DFT results

According to LDA, TiCuIn<sub>2</sub>S<sub>4</sub> in Amm2, orthorhombic (in the In<sub>2</sub>CuMnS<sub>4</sub> lattice) has a net moment of 0.00 μB per atom. At the GGA-PBEsol level, MnMgSe<sub>2</sub> in P-4m2, tetragonal (external pressure of 6 GPa) shows a net moment of 1.25 μB per atom. According to r²SCAN, Co<sub>15</sub>Fe<sub>4</sub>Mn in P4/mmm, tetragonal has a net moment of 2.06 μB per atom. At the GGA-PBEsol level, Co<sub>3</sub>CrV<sub>4</sub> in P4/mmm, tetragonal (+1% isotropic strain within the (001) plane) shows a net moment of 0.57 μB per atom. According to PBEsol+SOC, rock salt neptunium nitride has a net moment of 1.12 μB per atom. As measured, it has a saturation moment per atom of 0.7 μB (NaCl type). According to HSE06+D3(BJ), V<sub>3</sub>HfS<sub>5</sub>Te<sub>3</sub> in P3m1, trigonal has a net moment of 0.27 μB per atom. At the MVS level, HgMn<sub>2</sub>MgSTe<sub>3</sub> in Pm, monoclinic (remark: not the ground state) shows a net moment of 1.25 μB per atom. According to TM, NiPd<sub>2</sub>Fe in I4/mmm, tetragonal has a net moment of 1.10 μB per atom. According to LDA, AlB2-type CrB2 in P6/mmm has a net moment of 0.10 μB per atom. At the r²SCAN level, Co<sub>3</sub>Ni<sub>3</sub>RuTi in Amm2, orthorhombic shows a net moment of 0.92 μB per atom. At the r²SCAN level, Gd2NiZn3 in Pmm2 shows a net moment of 2.52 μB per atom. At the GGA-PBEsol level, NpN2 in Fm-3m shows a net moment of 0.33 μB per atom.